compound & space group & functional & result \\
\hline
C4H6MnO6 & P212121 & r2SCAN+U+rVV10 shifted to the HSE06 gap & refractive index at 589 nm (along a) 1.62; refractive index at 589 nm (along b) 1.63; refractive index at 589 nm (along c) 1.61 \\
MoPd2Au & R3m & DFT-r2SCAN & states at Fermi level with spin-orbit coupling 0.76 per eV per atom \\
La6Co2Pt & P-31m & r2SCAN+rVV10 & nearest neighbours (La–Co) 2.75 Å; nearest neighbours (La–Pt) 2.91 Å \\
La3Pt3Si7 & Amm2 & DFT-r2SCAN & unscreened plasma energy of free electrons 3.17 eV; least unscreened plasma energy over polarisations 1.73 eV; lowest plasmon 15.67 eV; sunlight absorbed by an opaque piece 43 %; daylight through a 10 nm film 24 %; width of hyperbolic range 0.00 eV \\
SrNp(PO4)2 & Cmce & r2SCAN shifted to the HSE06 gap & onset of direct absorption at 1 per μm 3.85 eV; calculated onset above band gap 0.04 eV; onset of direct absorption at 10 per μm 5.05 eV; direct absorption at 589 nm 0.00 per μm; efficiency of an ideal solar cell 0.5 μm thick by direct absorption 0.2 % \\
InPaSe3 & Cmcm & r2SCAN+rVV10 & energy above hull 96 meV/atom; cohesive energy 4.67 eV/atom; density 6.51 g/cm³; formation energy with spin-orbit coupling -1.160 eV/atom \\
Mg3ZnO4 & P4/mmm & DFT-HSE06 & calculated least direct gap 5.38 eV; calculated band gap with spin-orbit coupling 4.53 eV \\
Ti5CSb3 & P63/mcm & DFT-r2SCAN & absorption of a small sphere in water (400 to 700 nm) 13 μm²/μm³; absorption of a small sphere in water (700 to 1350 nm) 5.3 μm²/μm³ \\
K3PuBr6 & R-3 & r2SCAN+U & volume 41 Å³/atom \\
MgAgAu2Zn2 & P-3m1 & DFT-r2SCAN & electrons per atom (filled shells, Ag 4d) 9.9; band centre from the Fermi level (filled shells, Ag 4d) -5.17 eV; electrons per atom (filled shells, Au 5d) 9.8; band centre from the Fermi level (filled shells, Au 5d) -5.03 eV; electrons per atom (filled shells, Zn 3d) 10; band centre from the Fermi level (filled shells, Zn 3d) -7.70 eV \\
LaPdPt2 & R-3m & DFT-r2SCAN & absorption of a small sphere in water (400 to 700 nm) 14 μm²/μm³; absorption of a small sphere in water (700 to 1350 nm) 4.2 μm²/μm³ \\
Sr3Ce2HfN6 & C2/m & DFT-r2SCAN & distance to the next valence band 0.04 eV \\
HfNbSnC & P63mc & DFT-r2SCAN & quadrupole coupling size (Nb) 7.60 MHz; highest NQR line (Nb) 1.27 MHz; field gradient Vzz (Sn) -26.4 ×10²¹ V/m²; field gradient's asymmetry (Sn) 0.00; field gradient Vzz (C) 0.05 ×10²¹ V/m²; field gradient's asymmetry (C) 0.00 \\
ScAuP2 & P4/nmm & DFT-r2SCAN & states at the Fermi level per eV per atom of its element (Sc 3d) 0.22; states at the Fermi level per eV per atom of its element (Au 5d) 0.097; states at the Fermi level per eV per atom of its element (P 3p) 0.40 \\
Tl6BrCl5 & C2/m & r2SCAN+rVV10 & electron mass (at 5° from [101]) 0.33 m_e; electron mass (across that direction) 0.36 m_e \\
vanadium(III) oxyfluoride & Pnma & r2SCAN+U & formation energy -2.8 eV/atom \\
C12H14N2O2S4 & P21/c & r2SCAN+rVV10 & formation energy -0.2 eV/atom \\
Sr3Pd3Zn2 & Cmcm & DFT-r2SCAN & mean Bader charge (Sr) 1.30 e; mean Bader charge (Pd) -1.23 e; mean Bader charge (Zn) -0.11 e \\
K2Cu(SeO4)2·6H2O & P21/c & r2SCAN shifted to the HSE06 gap & onset of direct absorption at 1 per μm 6.27 eV; calculated onset above band gap 1.67 eV; onset of direct absorption at 10 per μm 8.02 eV; direct absorption at 589 nm 0.00 per μm; efficiency of an ideal solar cell 0.5 μm thick by direct absorption 0.0 % \\
BeB2C2 & Pmmn & DFT-r2SCAN & electrons per atom (filled shells, B 2p) 2.2; electrons per atom (filled shells, C 2p) 3.4; band centre from the valence band top (filled shells, C 2p) -4.11 eV \\
Y2Ag3Si & Fmmm & DFT-r2SCAN & states at the Fermi level 0.57 per eV per atom \\
Ni2GaSe2S & Cc & DFT-r2SCAN & volume 20 Å³/atom \\
Rb3Cu2ZnF9 & P-3m1 & DFT-HSE06 & calculated band gap 3.2 eV \\
YMg5 & P4/mmm & DFT-r2SCAN & elastic constant (C11) 57.0 GPa; elastic constant (C12) 31.3 GPa; elastic constant (C13) 33.3 GPa; elastic constant (C33) 55.9 GPa; elastic constant (C44) 48.8 GPa; elastic constant (C66) 35.6 GPa \\